crystal; system; functional; remark; result
dissociation of adsorbed C2H2 into adsorbed CHC and H on Cu(111); -; rev-vdW-DF2; this method missed its lab check; "activation energy (E_a) relative to the adsorbed reactant state 1.68 eV; E_a,app (from the gas-phase reactant) 0.21 eV"
the reaction Ta(CH3NCH2)* → Ta* + CH3NCH2* on Al-terminated Al3Ta(110); -; optB88-vdW//rev-vdW-DF2; the same calculation in rev-vdW-DF2 missed its lab check; activation energy (E_a) relative to the adsorbed reactant state 1.55 eV
CH3C(CH)CH3* dissociation to CH3C(C)CH3* and H* on the Mo/N termination of β-Mo2N(001); -; optB88-vdW//rev-vdW-DF2; the same calculation in rev-vdW-DF2 missed its lab check; activation energy (E_a) relative to the adsorbed reactant state 0.22 eV
the reaction SiH2N(C(CH3)(NCH3))(CH3)* → Me-amd* + SiH2* on Co/Si-terminated CoSi(100); Me-amd: N,N'-dimethylacetamidinate; optB88-vdW//rev-vdW-DF2; the same calculation in rev-vdW-DF2 missed its lab check; activation energy (E_a) relative to the adsorbed reactant state 0.31 eV
reaction ZrBr4* → ZrBr3* + Br* on Si-terminated ZrSi2(021) (axes c < a < b); -; optB88-vdW//rev-vdW-DF2; the same calculation in rev-vdW-DF2 missed its lab check; "activation energy (E_a) relative to the adsorbed reactant state 0.29 eV; E_a,app (from the gas-phase reactant) -1.42 eV"
RhCl(CO)* → RhCl* + CO* on Rh(111) precovered with 3.0 Cl atoms/nm²; in-plane cell area 1.01 nm²; RPBE//rev-vdW-DF2; the saddle has no imaginary mode on a rigid slab; "activation energy (E_a) relative to the adsorbed reactant state 0.84 eV; reverse activation energy relative to the separately adsorbed products 0.31 eV; change in transition-state energy from the clean surface, with both energies relative to the gas 0.36 eV"
the reaction CHCHCHCCH* → CHCCH* + C2H2* on Si-terminated TaSi2(10-12); -; r2SCAN+rVV10//rev-vdW-DF2; the same calculation in rev-vdW-DF2 missed its lab check; activation energy (E_a) relative to the adsorbed reactant state 0.99 eV
the reaction (Cp)* → cyclo[CCHCHCHCH]* + H* on Ni/Si-terminated NiSi(010) (axes b < a < c); -; r2SCAN+rVV10//rev-vdW-DF2; "the same calculation in rev-vdW-DF2 missed its lab check; a much lower path may exist"; activation energy (E_a) relative to the adsorbed reactant state 1.74 eV
decomposition of surface-bound OSiO to SiO* and O* on Ru/Si-terminated CsCl-type RuSi (110); -; optB88-vdW//rev-vdW-DF2; "the same calculation in rev-vdW-DF2 missed its lab check; the surface itself rearranges; a pose that displaces a surface atom is lower"; activation energy (E_a) relative to the adsorbed reactant state 1.24 eV
the reaction CH3CCHC* → CH2CCHC* + H* on Ru(10-15); -; r2SCAN+rVV10//rev-vdW-DF2; the same calculation in rev-vdW-DF2 missed its lab check; activation energy (E_a) relative to the adsorbed reactant state 0.40 eV
the reaction cyclo[CH(Si)CHCHCHCH]* → (Cp)* + Si* on Si-terminated NbSi2(10-12); -; r2SCAN+rVV10//rev-vdW-DF2; "the same calculation in rev-vdW-DF2 missed its lab check; the barrier may be too low, as DFT didn't follow the whole path"; activation energy (E_a) relative to the adsorbed reactant state 1.13 eV
SiClF(ads) → SiCl(ads) + F(ads) on Si-terminated tetragonal MoSi2(112); -; r2SCAN+rVV10//rev-vdW-DF2; "the same calculation in rev-vdW-DF2 missed its lab check; the saddle has no imaginary mode on a rigid slab; the surface itself rearranges"; activation energy (E_a) relative to the adsorbed reactant state 0.73 eV
*SiCl2F → *SiClF + *Cl on C54-TiSi2(111) (Si-terminated); -; r2SCAN+rVV10//rev-vdW-DF2; "the same calculation in rev-vdW-DF2 missed its lab check; the saddle has no imaginary mode on a rigid slab"; activation energy (E_a) relative to the adsorbed reactant state 0.22 eV
dissociation of adsorbed CHOH into adsorbed HCO and H on Ir(211); -; r2SCAN+rVV10//rev-vdW-DF2; the same calculation in rev-vdW-DF2 missed its lab check; activation energy (E_a) relative to the adsorbed reactant state 0.72 eV
reaction TaCp(NH)(CO)* → TaCpN(CO)* + H* on N-terminated ε-TaN(10-11); -; rev-vdW-DF2; this method missed its lab check; activation energy (E_a) relative to the adsorbed reactant state 1.22 eV
NiI* → Ni* + I* on the Al,Ni-terminated (110) face of NiAl; -; rev-vdW-DF2; this method missed its lab check; activation energy (E_a) relative to the adsorbed reactant state 0.41 eV
reaction TiCpNCl3* → TiCpNCl2* + Cl* on N/Ti-terminated TiN(100); -; r2SCAN+rVV10//rev-vdW-DF2; the same calculation in rev-vdW-DF2 missed its lab check; activation energy (E_a) relative to the adsorbed reactant state 0.48 eV
the reaction Ir(CH2CHCH2)(CO)2* → Ir(CH2CHCH2)(CO)* + CO* on Si-terminated IrSi(011) (axes b < a < c); -; optB88-vdW//rev-vdW-DF2; "the same calculation in rev-vdW-DF2 missed its lab check; the barrier may be too low, as DFT didn't follow the whole path"; activation energy (E_a) relative to the adsorbed reactant state 0.57 eV
elementary step *SiH2N(C(CH3)(NCH(CH3)2))(CH(CH3)2) → *SiH2 + *iPr-amd on the Si termination of NiSi2(111); iPr-amd: N,N'-diisopropylacetamidinate; r2SCAN+rVV10//rev-vdW-DF2; the same calculation in rev-vdW-DF2 missed its lab check; activation energy (E_a) relative to the adsorbed reactant state 0.84 eV
dissociation of adsorbed SiF2I into adsorbed SiFI and an adsorbed F atom on Ni-terminated δ-Ni2Si(100) (axes b < a < c); -; RPBE//rev-vdW-DF2; a bond is so stretched that an adsorbate may be little more than its pieces; activation energy (E_a) relative to the adsorbed reactant state 1.25 eV
the reaction TiCl* → Ti* + Cl* on Al-terminated γ-TiAl(110); -; optB88-vdW//rev-vdW-DF2; the same calculation in rev-vdW-DF2 missed its lab check; activation energy (E_a) relative to the adsorbed reactant state 0.96 eV
dissociation of adsorbed SiH3Cl into adsorbed SiH2Cl and H on Mo(111); -; rev-vdW-DF2; "this method missed its lab check; it probably has a faster way to split"; "activation energy (E_a) relative to the adsorbed reactant state 0.03 eV; E_a,app (from the gas-phase reactant) -1.90 eV"
the reaction CH3C* → CH2C* + H* on Pt(111); -; r2SCAN+rVV10//rev-vdW-DF2; the same calculation in rev-vdW-DF2 missed its lab check; activation energy (E_a) relative to the adsorbed reactant state 1.00 eV
CH2C(CH2)NH2(a) → CH2C(CH2)NH(a) + H(a) on the Si-terminated (111) face of CoSi2; -; optB88-vdW//rev-vdW-DF2; the same calculation in rev-vdW-DF2 missed its lab check; activation energy (E_a) relative to the adsorbed reactant state 0.95 eV
CH3CCH* dissociation to CH3CC* + H* on Si-terminated RhSi(011), a MnP-type structure indexed with b < a < c; -; optB88-vdW//rev-vdW-DF2; the same calculation in rev-vdW-DF2 missed its lab check; "activation energy (E_a) relative to the adsorbed reactant state 1.30 eV; E_a,app (from the gas-phase reactant) -0.76 eV"
the reaction Ti(C2H4)Br3* → TiBr3* + C2H4* on Al-terminated Al3Ti(110); -; RPBE//rev-vdW-DF2; -; activation energy (E_a) relative to the adsorbed reactant state 0.45 eV
the reaction SiH3F* → SiH3* + F* on W(110); -; r2SCAN+rVV10//rev-vdW-DF2; "the same calculation in rev-vdW-DF2 missed its lab check; it probably has a faster way to split"; "activation energy (E_a) relative to the adsorbed reactant state 0.73 eV; E_a,app (from the gas-phase reactant) -2.50 eV"
reaction Al(acac)I2* → AlI2* + acac* on Al-terminated θ-CuAl2(001); acac: acetylacetonate; r2SCAN+rVV10//rev-vdW-DF2; "the same calculation in rev-vdW-DF2 missed its lab check; an adsorbate has partly split; DFT didn't follow the whole path"; activation energy (E_a) relative to the adsorbed reactant state 0.93 eV
the reaction CNH* → NH* + C* on Hf/N-terminated HfN(100); -; r2SCAN+rVV10//rev-vdW-DF2; "the same calculation in rev-vdW-DF2 missed its lab check; the program warned about an electronic state; the barrier may be too low, as DFT didn't follow the whole path"; activation energy (E_a) relative to the adsorbed reactant state 1.24 eV
dissociation of adsorbed NO into adsorbed N and O on Co(0001); -; RPBE//rev-vdW-DF2; -; activation energy (E_a) relative to the adsorbed reactant state 1.22 eV
dissociation step Al(CH3CH(CH2)CH3)3Br(ad) → Al(CH3CH(CH2)CH3)3(ad) + Br(ad) on the Al/Sc-terminated Al3Sc(111) slab; -; RPBE//rev-vdW-DF2; only an estimate, as no saddle converged; activation energy (E_a) relative to the adsorbed reactant state 0.04 eV
dissociation of adsorbed BCl into adsorbed B and Cl on Ni(111); -; optB88-vdW//rev-vdW-DF2; the same calculation in rev-vdW-DF2 missed its lab check; activation energy (E_a) relative to the adsorbed reactant state 1.27 eV